Calculated properties

low-density a-InGaZnO4 (ρ = 4.75 g/cm³), Zn atom (bonded to 4 O at 1.90 to 2.03 Å), defect-free, quenched sample 3 / LAK on r²SCAN geometries (remark: such values missed their lab check; a learned potential made the glass) / ⁶⁷Zn quadrupole coupling C_Q (eQV_zz/h) -25.0 MHz